DFT results

Crystal, Symmetry, Case, Method, Remark, Local spin population from Voronoi analysis [electrons]
monoclinic hafnium dioxide, "P21/c, no. 14", "La-Sc pair (La_Hf–Sc_Hf), charge -1, spin 1/2, about C1 symmetry, nucleus: Sc with 7 O at 2.03 to 2.63 Å, part of the defect, 2.04 Å from the atom with the most spin", DD-PBE0 on HSE06 geometries, this charge is never the stable one, -0.011